Relaxed structures from a DFT study of these cases:
- an N vacancy with added H near the interface of Al2O3 on GaN(0001)
- an N vacancy near the interface of Al2O3 on GaN(0001)

They can include metastable forms and reference structures, such as a clean host or a free molecule. Learned potentials proposed many of the starting structures, and made any amorphous part.

A periodic cell (Al52Ga75H5N74O79), relaxed in r2SCAN:
285
Lattice="11.4785 0 0 -0.4415 11.47 0 -0.3313 -0.3754 23.6772" pbc="T T T"
N 7.866 5.496 0.036
N 0.793 10.09 0.032
N 8.746 2.459 0.109
N 2.527 4.005 0.081
N 10.957 4.786 0.124
N 6.97 8.555 0.143
N 6.547 0.179 0.225
N 0.341 1.689 0.189
N 4.753 6.265 0.165
N 1.69 7.064 0.247
N 3.91 9.37 0.186
N 10.049 7.832 0.287
N 9.158 10.889 0.281
Ga 5.164 1.485 0.672
Ga 2.162 2.195 0.703
Ga 7.36 3.737 0.673
Ga 4.316 4.467 0.744
Ga 2.546 10.632 0.735
Ga 8.308 0.735 0.849
Ga 10.481 3.009 0.769
Ga 1.228 5.245 0.797
Ga 9.581 6.004 0.8
Ga 6.564 6.752 0.762
Ga 3.489 7.576 0.81
Ga 0.346 8.359 0.825
Ga 5.68 9.834 0.813
Ga 10.968 11.34 0.794
Ga 8.69 9.084 0.881
N 5.196 1.446 2.662
N 2.121 2.207 2.673
N 10.516 2.975 2.722
N 7.408 3.731 2.673
N 4.318 4.488 2.703
N 1.24 5.269 2.739
N 9.627 6.017 2.749
N 6.552 6.792 2.719
N 3.454 7.57 2.748
N 5.67 9.865 2.748
N 2.547 10.635 2.697
N 10.965 11.381 2.737
N 8.304 0.698 2.776
N 0.366 8.336 2.761
N 8.739 9.096 2.804
Ga 3.442 0.945 3.344
Ga 5.652 3.218 3.332
Ga 4.786 6.269 3.329
Ga 3.887 9.378 3.341
Ga 6.523 0.194 3.363
Ga 0.366 1.701 3.365
Ga 8.741 2.49 3.372
Ga 2.561 3.98 3.355
Ga 10.955 4.752 3.384
Ga 7.856 5.5 3.356
Ga 1.687 7.05 3.378
Ga 10.071 7.805 3.384
Ga 6.971 8.574 3.395
Ga 0.807 10.12 3.393
Ga 9.194 10.889 3.399
N 6.541 0.197 5.312
N 3.435 0.948 5.306
N 0.366 1.696 5.327
N 8.761 2.476 5.329
N 5.658 3.228 5.293
N 2.556 3.989 5.314
N 10.964 4.751 5.339
N 7.874 5.515 5.308
N 4.801 6.278 5.274
N 1.694 7.052 5.331
N 10.081 7.806 5.334
N 6.989 8.594 5.337
N 3.896 9.394 5.284
N 0.802 10.112 5.338
N 9.207 10.885 5.349
Ga 4.329 4.504 5.922
Ga 6.561 6.798 5.936
Ga 3.499 7.59 5.851
Ga 5.663 9.884 5.944
Ga -0.065 -0.083 6.005
Ga 8.311 0.687 5.964
Ga 5.201 1.453 5.95
Ga 2.119 2.214 5.989
Ga 10.528 2.967 5.989
Ga 7.422 3.739 5.954
Ga 1.244 5.264 5.97
Ga 9.633 6.022 5.97
Ga 0.36 8.329 5.964
Ga 8.768 9.094 5.974
Ga 2.56 10.639 5.969
N 3.553 7.618 7.765
N 8.321 0.674 7.917
N 5.184 1.456 7.898
N 7.422 3.737 7.904
N 4.315 4.524 7.87
N 9.631 6.014 7.918
N 6.584 6.819 7.879
N 0.378 8.301 7.93
N 8.802 9.087 7.923
N 5.677 9.904 7.89
N 2.545 10.636 7.922
N -0.041 -0.108 7.965
N 2.109 2.23 7.955
N 10.542 2.959 7.951
N 1.239 5.295 7.959
Ga 4.812 6.311 8.448
Ga 1.806 7.097 8.357
Ga 8.755 2.457 8.549
Ga 5.635 3.243 8.507
Ga 7.009 8.625 8.507
Ga 3.908 9.394 8.499
Ga 6.535 0.222 8.556
Ga 3.427 0.945 8.591
Ga 0.365 1.665 8.645
Ga 2.568 4.016 8.587
Ga 10.926 4.755 8.61
Ga 7.864 5.523 8.553
Ga 10.092 7.774 8.601
Ga 0.816 10.055 8.646
Ga 9.218 10.877 8.583
H 2.36 7.343 9.908
N 5.594 3.268 10.434
N 4.818 6.325 10.378
N 6.997 8.677 10.441
N 3.898 9.446 10.449
N 6.496 0.278 10.505
N 3.369 0.953 10.547
N 8.728 2.446 10.485
N 2.519 4.108 10.548
N 7.794 5.515 10.513
N 10.035 7.724 10.548
N 9.232 10.878 10.527
N 0.348 1.604 10.637
N 10.83 4.708 10.575
N 0.824 9.873 10.61
Ga 3.641 7.664 11.017
Ga 7.368 3.706 11.051
Ga 4.339 4.583 11.072
Ga 1.093 5.427 11.13
Ga 6.542 6.874 11.063
Ga 8.787 9.104 11.097
Ga 5.672 9.959 11.064
Ga 8.296 0.668 11.183
Ga 5.126 1.531 11.175
Ga 2.096 2.275 11.213
Ga 10.469 2.897 11.157
Ga 2.52 10.613 11.213
Ga 9.5 5.988 11.279
Ga -0.481 11.199 11.3
Ga 0.344 7.969 11.351
H 8.319 0.594 12.716
O 6.572 7.398 12.825
O 3.831 7.508 12.836
O 7.293 3.369 12.877
O 4.745 4.794 12.911
O 1.067 4.961 12.929
O 9.063 8.971 12.931
O 5.325 9.993 12.873
O 4.775 1.946 12.95
O 1.814 2.413 13.064
O 10.364 2.968 13.099
O 9.003 6.125 13.142
O -0.252 10.706 13.106
O 2.55 10.847 13.093
O 0.16 7.845 13.313
Al 5.58 3.322 13.746
Al 8.133 7.68 13.672
Al 0.478 3.522 13.82
Al 5.285 8.383 13.803
Al 8.697 2.896 13.894
Al 3.979 6.076 13.903
Al 4.154 10.889 13.934
Al 0.791 6.338 14.001
Al 10.558 9.216 14.087
Al 1.119 11.167 14.31
Al 2.828 2.407 14.541
O 8.62 1.326 14.761
O 2.404 6.211 14.784
O -0.352 5.226 14.88
Al 9.294 5.729 14.928
O 6.94 8.623 14.858
O 5.505 0.463 15.016
O 4.095 3.613 14.997
O 5.057 6.873 15.021
O 4.221 9.411 14.962
O 9.569 7.614 15.129
O 0.377 0.814 15.155
O 3.013 0.754 15.236
O 6.614 2.973 15.233
O 8.936 4.007 15.198
O 9.422 10.242 15.23
O 0.702 9.684 15.269
Al 10.114 0.501 15.373
O 1.346 3.143 15.388
Al 6.992 1.171 15.596
O 7.483 5.927 15.667
Al 7.936 9.636 15.952
Al 6.468 7.315 16.119
Al 7.43 4.209 16.306
Al 4.47 0.836 16.505
Al 2.383 6.487 16.534
Al 0.599 1.963 16.643
O 7.228 11.092 16.562
Al 4.322 3.965 16.729
Al -0.214 5.054 16.666
Al 4.035 9.15 16.653
O 10.302 1.411 16.862
O 0.718 6.459 16.949
O 2.546 8.216 16.858
Al 0.957 9.138 16.909
O 9.68 5.828 16.996
Al 9.579 7.613 17.038
O 7.928 8.277 17.104
O 6.119 1.435 17.214
O 3.792 2.37 17.284
O 5.286 8.036 17.339
O 5.897 4.517 17.381
O 3.218 5.219 17.427
O 10.75 8.893 17.445
O -0.064 3.531 17.521
O 3.951 10.744 17.456
O 8.477 3.807 17.789
Al 9.548 2.455 18.036
Al 7.127 0.37 18.083
O 1.483 1.388 18.124
O 1.546 9.866 18.493
Al 9.036 5.355 18.712
O 8.471 1.188 18.771
Al 3.29 2.323 18.976
O 9.679 7.236 19.031
Al 5.056 7.673 19.061
Al 10.249 9.29 19.133
Al 1.511 -0.017 19.222
Al 5.875 4.635 19.206
O 5.885 10.791 19.249
O 2.116 3.675 19.349
O -0.647 11.01 19.327
Al 0.291 3.46 19.395
Al 2.913 5.319 19.38
O 4.635 6.009 19.435
O 3.734 8.81 19.429
O 8.662 10.122 19.352
Al 4.071 10.651 19.355
O 10.544 2.189 19.521
O 10.692 4.959 19.454
O 1.667 6.642 19.474
O 3.382 0.608 19.602
Al 9.842 0.493 19.681
O 4.795 3.268 19.677
O 7.516 5.207 19.715
Al 1.933 8.445 19.657
Al -0.203 6.665 19.817
O 6.485 8.09 19.931
Al 7.094 9.685 19.86
O 0.11 8.501 20.086
O 1.57 -0.273 21.147
O 6.727 2.086 21.346
O 0.527 3.618 21.316
O 3.034 5.133 21.307
O 3.969 10.624 21.323
O 9.31 0.624 21.416
O 5.797 4.767 21.537
O 2.034 8.654 21.477
O 3.396 2.286 21.555
Al 5.234 2.937 21.559
O 8.958 3.857 21.581
O 10.783 6.315 21.561
O 7.228 9.757 21.631
Al 3.16 0.459 21.677
Al 7.595 5.128 21.654
O 8.015 6.917 21.724
O 4.824 7.642 21.745
O 10.014 9.26 21.735
Al 0.468 9.593 21.763
Al 8.345 2.131 21.896
Al 2.226 3.64 21.871
Al 10.602 4.519 21.919
Al 6.626 8.066 21.883
Al 4.471 5.895 21.977
Al 3.661 9.006 22.008
Al 9.624 7.522 22.137
Al 8.752 10.474 22.14
H -0.011 1.294 22.844
H 6.252 -0.218 22.881
H 1.354 6.714 22.904
N 5.264 2.864 23.648
N 3.096 0.515 23.65

A periodic cell (Al52Ga75H5N74O79, charge -2), relaxed in r2SCAN:
285
Lattice="11.4785 0 0 -0.4415 11.47 0 -0.3313 -0.3754 23.6772" pbc="T T T"
N 7.86 5.488 0.026
N 0.79 10.085 0.022
N 8.738 2.449 0.1
N 2.525 3.997 0.072
N 10.951 4.778 0.101
N 6.964 8.548 0.139
N 6.539 0.169 0.221
N 0.335 1.681 0.174
N 4.75 6.258 0.15
N 1.684 7.057 0.232
N 3.909 9.363 0.178
N 10.042 7.828 0.279
N 9.151 10.882 0.274
Ga 5.158 1.478 0.674
Ga 2.156 2.186 0.696
Ga 7.355 3.731 0.674
Ga 4.313 4.463 0.741
Ga 2.543 10.623 0.734
Ga 8.299 0.727 0.85
Ga 10.474 3.003 0.758
Ga 1.22 5.237 0.786
Ga 9.576 5.997 0.791
Ga 6.557 6.744 0.764
Ga 3.483 7.568 0.803
Ga 0.34 8.353 0.82
Ga 5.673 9.824 0.82
Ga 10.962 11.332 0.79
Ga 8.683 9.077 0.882
N 5.183 1.44 2.656
N 2.109 2.194 2.656
N 10.498 2.965 2.703
N 7.393 3.726 2.666
N 4.309 4.484 2.69
N 1.223 5.256 2.719
N 9.605 6.011 2.732
N 6.534 6.786 2.714
N 3.44 7.561 2.731
N 0.35 8.33 2.745
N 5.654 9.854 2.748
N 2.538 10.623 2.688
N 10.95 11.372 2.726
N 8.286 0.689 2.771
N 8.72 9.089 2.796
Ga 3.429 0.933 3.346
Ga 5.637 3.214 3.34
Ga 2.551 3.97 3.345
Ga 4.766 6.266 3.342
Ga 6.506 0.183 3.373
Ga 0.351 1.694 3.358
Ga 8.724 2.482 3.374
Ga 10.933 4.744 3.373
Ga 7.837 5.498 3.366
Ga 1.671 7.041 3.371
Ga 10.055 7.798 3.383
Ga 6.955 8.564 3.411
Ga 3.87 9.36 3.356
Ga 0.796 10.111 3.394
Ga 9.178 10.879 3.403
N 6.515 0.183 5.313
N 3.421 0.936 5.296
N 0.344 1.69 5.306
N 8.732 2.468 5.32
N 5.637 3.226 5.292
N 2.546 3.973 5.285
N 10.922 4.742 5.308
N 7.84 5.517 5.31
N 4.766 6.278 5.275
N 1.663 7.036 5.297
N 10.054 7.8 5.316
N 6.964 8.583 5.344
N 3.871 9.369 5.287
N 0.786 10.106 5.323
N 9.183 10.875 5.341
Ga 4.305 4.508 5.938
Ga 1.216 5.247 5.942
Ga 3.442 7.568 5.907
Ga -0.085 -0.091 5.999
Ga 8.287 0.677 5.972
Ga 5.181 1.45 5.96
Ga 2.1 2.205 5.981
Ga 10.504 2.96 5.983
Ga 7.399 3.739 5.965
Ga 9.606 6.023 5.976
Ga 6.516 6.793 5.971
Ga 0.342 8.313 5.968
Ga 8.748 9.081 5.99
Ga 5.631 9.867 5.97
Ga 2.546 10.623 5.979
N 3.45 7.588 7.797
N -0.071 -0.105 7.942
N 8.29 0.666 7.914
N 5.168 1.464 7.9
N 2.089 2.205 7.931
N 10.503 2.938 7.929
N 7.398 3.745 7.907
N 4.292 4.534 7.876
N 1.186 5.217 7.863
N 9.593 6.021 7.914
N 6.519 6.818 7.909
N 0.332 8.308 7.883
N 8.772 9.08 7.93
N 5.638 9.889 7.904
N 2.538 10.628 7.914
Ga 5.608 3.259 8.521
Ga 4.718 6.345 8.526
Ga 6.982 8.621 8.534
Ga 6.504 0.211 8.566
Ga 3.409 0.934 8.591
Ga 0.342 1.662 8.632
Ga 8.723 2.454 8.551
Ga 2.535 4.004 8.561
Ga 10.894 4.743 8.587
Ga 7.827 5.543 8.576
Ga 1.66 7.011 8.552
Ga 10.1 7.779 8.626
Ga 3.86 9.342 8.559
Ga 0.799 10.047 8.62
Ga 9.198 10.871 8.585
H 2.206 7.771 9.876
N 5.585 3.316 10.446
N 6.499 0.308 10.509
N 3.376 0.987 10.54
N 8.698 2.455 10.482
N 2.521 4.06 10.513
N 10.768 4.687 10.539
N 7.755 5.57 10.532
N 4.654 6.432 10.458
N 7.017 8.685 10.464
N 3.941 9.508 10.484
N 9.223 10.886 10.528
N 0.33 1.628 10.623
N 10.145 7.749 10.569
N 0.83 9.991 10.561
Ga 1.091 5.454 10.944
Ga 10.445 2.911 11.136
Ga 7.364 3.748 11.054
Ga 4.299 4.638 11.07
Ga 6.437 6.913 11.088
Ga 8.842 9.084 11.093
Ga 5.686 9.974 11.066
Ga 8.29 0.678 11.179
Ga 5.124 1.565 11.165
Ga 2.087 2.286 11.19
Ga 9.523 6.031 11.249
Ga 3.317 7.798 11.246
Ga 2.541 10.649 11.189
Ga -0.477 11.226 11.27
Ga 0.693 8.015 11.368
H 8.341 0.629 12.714
O 1.026 4.97 12.821
O 7.306 3.383 12.887
O 4.76 4.799 12.928
O 6.636 7.394 12.861
O 9.09 8.994 12.946
O 5.432 10.032 12.902
O 4.798 1.948 12.957
O 4.022 7.568 12.963
O 1.824 2.421 13.059
O 10.37 2.956 13.094
O 9.038 6.115 13.141
O -0.217 10.732 13.097
O 2.597 10.878 13.105
O 0.163 7.852 13.375
Al 5.594 3.33 13.739
Al 8.198 7.674 13.671
Al 0.489 3.55 13.768
Al 5.383 8.412 13.823
Al 8.715 2.891 13.882
Al 4.057 6.107 13.931
Al 0.825 6.328 13.918
Al 4.214 10.882 13.911
Al 10.607 9.239 14.04
Al 1.155 11.198 14.299
Al 2.832 2.432 14.532
O 2.432 6.182 14.742
O 8.629 1.326 14.773
O -0.319 5.229 14.854
Al 9.33 5.713 14.905
O 6.979 8.606 14.893
O 5.5 0.482 15.024
O 4.115 3.6 15.011
O 4.3 9.431 14.982
O 0.389 0.838 15.136
O 5.089 6.816 15.146
O 9.558 7.586 15.143
O 6.627 2.978 15.244
O 8.962 3.995 15.2
O 9.463 10.238 15.241
O 2.995 0.801 15.274
O 0.753 9.734 15.283
Al 10.135 0.502 15.357
O 1.341 3.177 15.376
Al 6.997 1.175 15.595
O 7.532 5.915 15.728
Al 7.977 9.628 15.962
Al 6.508 7.303 16.157
Al 7.458 4.199 16.313
Al 4.465 0.846 16.499
Al 2.43 6.475 16.487
Al 0.62 1.962 16.62
Al -0.157 5.029 16.628
O 7.238 11.078 16.559
Al 4.354 3.965 16.73
Al 4.074 9.15 16.654
O 2.583 8.208 16.843
O 10.324 1.394 16.861
Al 0.996 9.137 16.894
O 9.748 5.806 17.021
O 0.784 6.413 16.963
Al 9.608 7.587 17.012
O 7.975 8.285 17.139
O 6.131 1.429 17.22
O 3.815 2.379 17.306
O 5.924 4.499 17.404
O 3.251 5.22 17.429
O 5.333 8.07 17.376
O 10.795 8.85 17.44
O -0.055 3.52 17.528
O 3.958 10.747 17.462
O 8.502 3.794 17.798
Al 9.574 2.441 18.029
Al 7.14 0.357 18.074
O 1.492 1.384 18.118
O 1.568 9.857 18.493
Al 9.065 5.339 18.709
O 8.488 1.172 18.763
Al 3.31 2.324 18.988
O 9.701 7.226 19.05
Al 5.065 7.671 19.074
Al 10.261 9.262 19.115
Al 1.519 -0.023 19.207
Al 5.893 4.629 19.217
O 5.899 10.781 19.249
O 2.128 3.673 19.345
Al 4.08 10.648 19.348
O -0.636 10.99 19.305
Al 0.306 3.442 19.39
Al 2.922 5.317 19.36
O 4.647 6.006 19.446
O 3.743 8.806 19.442
O 8.679 10.107 19.356
O 10.56 2.169 19.521
O 10.701 4.936 19.499
O 1.678 6.639 19.49
O 3.39 0.603 19.604
Al 9.855 0.474 19.671
O 4.809 3.263 19.692
O 7.537 5.202 19.716
Al 1.942 8.442 19.658
Al -0.187 6.656 19.823
O 6.498 8.077 19.944
Al 7.107 9.67 19.852
O 0.121 8.5 20.091
O 1.571 -0.277 21.136
O 6.729 2.071 21.34
O 0.538 3.595 21.315
O 3.041 5.122 21.3
O 3.977 10.623 21.321
O 9.316 0.614 21.408
O 3.398 2.278 21.547
O 5.807 4.763 21.529
O 2.04 8.655 21.477
Al 5.24 2.929 21.563
O 8.958 3.843 21.575
O 10.798 6.316 21.569
O 7.231 9.752 21.626
Al 3.16 0.452 21.672
Al 7.603 5.122 21.654
O 8.022 6.912 21.725
O 4.827 7.638 21.74
O 10.016 9.255 21.733
Al 0.469 9.588 21.756
Al 8.346 2.12 21.89
Al 2.233 3.634 21.867
Al 10.608 4.51 21.89
Al 6.631 8.061 21.885
Al 4.475 5.889 21.966
Al 3.667 9.004 22.004
Al 9.63 7.518 22.133
Al 8.754 10.466 22.136
H -0.016 1.285 22.83
H 6.243 -0.231 22.878
H 1.346 6.709 22.889
N 3.092 0.506 23.641
N 5.26 2.857 23.638

A periodic cell (Al52Ga75H5N74O79, charge -1, net moment 1 μB), relaxed in r2SCAN:
285
Lattice="11.4785 0 0 -0.4415 11.47 0 -0.3313 -0.3754 23.6772" pbc="T T T"
N 7.863 5.493 0.03
N 0.792 10.089 0.026
N 8.742 2.456 0.104
N 2.526 4.003 0.075
N 10.954 4.783 0.112
N 6.967 8.553 0.141
N 6.543 0.176 0.223
N 0.337 1.687 0.18
N 4.752 6.263 0.157
N 1.686 7.062 0.238
N 3.91 9.368 0.181
N 10.045 7.832 0.282
N 9.154 10.888 0.277
Ga 5.16 1.483 0.673
Ga 2.159 2.192 0.698
Ga 7.357 3.736 0.673
Ga 4.314 4.466 0.74
Ga 2.545 10.629 0.733
Ga 8.303 0.733 0.85
Ga 10.476 3.007 0.763
Ga 1.224 5.242 0.79
Ga 9.578 6.002 0.794
Ga 6.56 6.75 0.762
Ga 3.486 7.574 0.804
Ga 0.343 8.357 0.821
Ga 5.677 9.831 0.816
Ga 10.965 11.338 0.792
Ga 8.687 9.083 0.881
N 5.188 1.445 2.659
N 2.113 2.202 2.664
N 10.504 2.971 2.711
N 7.398 3.73 2.67
N 4.312 4.487 2.694
N 1.23 5.263 2.728
N 9.613 6.016 2.739
N 6.542 6.791 2.715
N 3.446 7.567 2.737
N 5.662 9.862 2.747
N 2.541 10.632 2.69
N 10.955 11.379 2.731
N 8.293 0.695 2.773
N 0.356 8.335 2.752
N 8.727 9.095 2.799
Ga 3.434 0.941 3.344
Ga 5.642 3.218 3.336
Ga 2.555 3.976 3.347
Ga 4.775 6.269 3.333
Ga 3.877 9.373 3.344
Ga 6.513 0.191 3.369
Ga 0.356 1.7 3.362
Ga 8.73 2.487 3.373
Ga 10.941 4.75 3.375
Ga 7.844 5.501 3.361
Ga 1.677 7.047 3.371
Ga 10.06 7.803 3.381
Ga 6.961 8.571 3.403
Ga 0.8 10.118 3.391
Ga 9.184 10.886 3.401
N 6.524 0.192 5.313
N 3.425 0.944 5.301
N 0.352 1.695 5.317
N 8.742 2.473 5.326
N 5.643 3.23 5.294
N 2.549 3.982 5.297
N 10.937 4.747 5.319
N 7.853 5.517 5.309
N 4.781 6.279 5.27
N 1.675 7.046 5.309
N 10.062 7.804 5.322
N 6.972 8.59 5.341
N 3.881 9.387 5.28
N 0.791 10.112 5.327
N 9.191 10.882 5.345
Ga 4.313 4.51 5.931
Ga 1.225 5.254 5.947
Ga 3.471 7.584 5.868
Ga -0.078 -0.086 6.002
Ga 8.295 0.683 5.97
Ga 5.188 1.454 5.956
Ga 2.107 2.212 5.985
Ga 10.511 2.965 5.986
Ga 7.406 3.74 5.961
Ga 9.616 6.024 5.971
Ga 6.534 6.797 5.954
Ga 0.346 8.325 5.956
Ga 8.754 9.088 5.982
Ga 5.643 9.878 5.958
Ga 2.55 10.633 5.973
N 3.502 7.612 7.765
N 8.3 0.67 7.918
N 5.171 1.463 7.9
N 2.095 2.221 7.944
N 10.517 2.949 7.94
N 7.404 3.742 7.908
N 4.298 4.535 7.875
N 1.203 5.252 7.895
N 9.607 6.018 7.915
N 6.546 6.821 7.895
N 0.349 8.309 7.894
N 8.783 9.084 7.926
N 5.653 9.899 7.898
N 2.537 10.634 7.917
N -0.059 -0.107 7.954
Ga 1.734 7.055 8.407
Ga 5.614 3.254 8.516
Ga 4.758 6.337 8.493
Ga 6.991 8.624 8.522
Ga 3.88 9.368 8.527
Ga 6.513 0.218 8.566
Ga 3.414 0.941 8.591
Ga 0.349 1.664 8.636
Ga 8.734 2.456 8.55
Ga 2.545 4.017 8.572
Ga 10.907 4.749 8.596
Ga 7.839 5.535 8.565
Ga 10.092 7.777 8.609
Ga 0.804 10.049 8.631
Ga 9.204 10.874 8.585
H 2.263 7.363 9.881
N 5.58 3.292 10.443
N 4.736 6.387 10.422
N 6.483 0.29 10.514
N 3.363 0.969 10.544
N 8.706 2.448 10.485
N 2.508 4.104 10.53
N 7.77 5.541 10.523
N 7.002 8.682 10.454
N 3.904 9.46 10.465
N 9.224 10.881 10.529
N 0.335 1.611 10.627
N 10.794 4.693 10.556
N 10.082 7.736 10.557
N 0.825 9.908 10.587
Ga 10.452 2.897 11.147
Ga 7.359 3.726 11.051
Ga 4.317 4.62 11.072
Ga 1.075 5.438 11.068
Ga 6.484 6.895 11.079
Ga 3.448 7.705 11.146
Ga 8.807 9.095 11.098
Ga 5.663 9.957 11.065
Ga 8.283 0.669 11.182
Ga 5.112 1.55 11.178
Ga 2.085 2.286 11.194
Ga 2.526 10.621 11.202
Ga 9.504 6.006 11.264
Ga -0.479 11.204 11.284
Ga 0.475 7.965 11.355
H 8.324 0.607 12.716
O 6.619 7.393 12.848
O 7.297 3.373 12.881
O 4.757 4.804 12.92
O 1.053 4.953 12.89
O 3.959 7.546 12.926
O 9.086 8.981 12.939
O 5.384 10.008 12.89
O 4.756 1.971 12.96
O 1.818 2.405 13.052
O 10.368 2.957 13.097
O 9.031 6.118 13.144
O -0.228 10.716 13.1
O 2.579 10.853 13.099
O 0.169 7.847 13.341
Al 5.589 3.336 13.745
Al 8.176 7.676 13.676
Al 0.49 3.519 13.798
Al 5.346 8.39 13.82
Al 8.706 2.893 13.889
Al 4.029 6.094 13.93
Al 4.188 10.87 13.928
Al 0.813 6.329 13.966
Al 10.59 9.227 14.067
Al 1.143 11.181 14.304
Al 2.857 2.412 14.509
O 8.628 1.325 14.766
O 2.424 6.198 14.768
O -0.331 5.229 14.877
Al 9.319 5.72 14.921
O 6.97 8.613 14.878
O 5.506 0.475 15.011
O 4.112 3.615 15.005
O 4.274 9.417 14.982
O 0.389 0.824 15.143
O 5.088 6.842 15.098
O 9.573 7.602 15.137
O 3.012 0.774 15.249
O 6.626 2.976 15.237
O 8.953 4 15.199
O 9.449 10.241 15.236
O 0.732 9.705 15.275
Al 10.13 0.504 15.364
O 1.362 3.15 15.373
Al 6.998 1.171 15.592
O 7.518 5.922 15.703
Al 7.964 9.633 15.958
Al 6.499 7.31 16.147
Al 7.448 4.204 16.31
Al 4.471 0.841 16.498
Al 2.411 6.485 16.515
Al 0.623 1.966 16.626
O 7.236 11.084 16.559
Al 4.338 3.966 16.73
Al -0.179 5.049 16.654
Al 4.063 9.151 16.662
O 10.322 1.41 16.857
O 2.572 8.214 16.855
Al 0.981 9.136 16.902
O 9.719 5.819 17.012
O 0.754 6.449 16.959
Al 9.6 7.602 17.027
O 7.958 8.283 17.125
O 6.128 1.431 17.212
O 3.808 2.374 17.293
O 5.913 4.508 17.393
O 3.235 5.22 17.432
O 5.319 8.056 17.366
O 10.776 8.876 17.444
O -0.044 3.53 17.522
O 3.959 10.749 17.461
O 8.494 3.802 17.794
Al 9.565 2.448 18.029
Al 7.136 0.364 18.076
O 1.495 1.387 18.12
O 1.561 9.862 18.494
Al 9.053 5.348 18.712
O 8.484 1.18 18.762
Al 3.3 2.323 18.978
O 9.694 7.234 19.042
Al 5.064 7.674 19.074
Al 10.258 9.278 19.125
Al 1.518 -0.019 19.215
Al 5.886 4.632 19.212
O 5.896 10.789 19.249
O -0.638 11.002 19.316
Al 0.302 3.453 19.391
O 2.125 3.674 19.35
Al 2.921 5.318 19.372
O 4.644 6.009 19.443
O 3.742 8.81 19.437
O 8.674 10.117 19.356
Al 4.079 10.653 19.353
O 10.556 2.181 19.517
O 10.7 4.95 19.475
O 1.676 6.642 19.484
O 3.389 0.607 19.605
Al 9.852 0.485 19.675
O 4.802 3.266 19.684
O 7.528 5.206 19.715
Al 1.941 8.445 19.659
Al -0.192 6.663 19.822
O 6.496 8.086 19.941
Al 7.104 9.68 19.857
O 0.118 8.503 20.09
O 1.573 -0.274 21.142
O 6.729 2.079 21.341
O 0.533 3.607 21.315
O 3.039 5.129 21.305
O 3.976 10.626 21.323
O 9.315 0.622 21.411
O 5.804 4.766 21.532
O 2.039 8.657 21.478
O 3.399 2.284 21.553
Al 5.237 2.934 21.56
O 8.959 3.852 21.577
O 10.791 6.317 21.566
O 7.231 9.757 21.63
Al 3.162 0.458 21.674
Al 7.6 5.127 21.654
O 8.02 6.916 21.725
O 4.827 7.642 21.742
O 10.017 9.26 21.733
Al 0.47 9.592 21.759
Al 8.346 2.127 21.893
Al 2.231 3.638 21.867
Al 10.606 4.515 21.905
Al 6.631 8.066 21.884
Al 4.475 5.893 21.971
Al 3.667 9.007 22.006
Al 9.628 7.522 22.134
Al 8.755 10.473 22.138
H -0.014 1.291 22.836
H 6.247 -0.222 22.879
H 1.35 6.713 22.895
N 3.094 0.512 23.645
N 5.262 2.862 23.642
